Calculated properties

SevenNet-0 (machine-learned potential) run on monoclinic Sr2HfSnO6 (strontium hafnium tin oxide) (C2/m), 10 GPa finished: volume = 13.0 Å3/atom
r2SCAN run on trigonal BIn3N8Y4 (P3m1), 10 GPa finished: electron band mass = 0.16 m_e
LDA run on tetragonal CoCu2PtSn2Zr2 (P-4m2) finished: N(E) within ~0.2 eV of E_F = 0.295 states/eV per atom
mBEEF run on L12 Rh3Ta finished: N(E) within ~0.2 eV of E_F = 0.422 states/eV per atom, average band velocity magnitude at E_F = 5.958 10⁵ m/s
r2SCAN run on orthorhombic W-Ru-Al compound W2Ru5Al (Amm2), at the lattice parameters of W2Ru5Co finished: compression modulus = 350 GPa
r2SCANh run on tetragonal xenon(II) fluoride (I4/mmm) finished: theoretical band-gap energy = 4.47 eV
MACE-MPA-0 (machine-learned potential) run on hexagonal GdTiO3 (gadolinium titanium oxide) (P63/mmc) finished: volume = 13.2 Å3/atom
MACE-MPA-0 (machine-learned potential) run on orthorhombic Ta-W-Ru compound Ta3W3Ru2 (Immm) finished: min. optical phonon freq. at Γ (imag. as negative) = 55.82 cm-1
BEEF-vdW run on Au7Ag2 (P-31m) finished: formation enthalpy = -0.03 eV per atom
rev-vdW-DF2 run on Pd2Si5GeP4 (P1), -4.5% uniaxial strain along [010] finished: theoretical band-gap energy = 0.20 eV
BEEF-vdW run on tetragonal Pt-Ag-Cu compound PtAgCu6 (P4/mmm) finished: volume = 13.6 Å3/atom
rev-vdW-DF2 run on monoclinic SnZrBr6 (tin zirconium bromide) (C2/m) finished: min. optical phonon freq. at Γ (imag. as negative) = 30.01 cm-1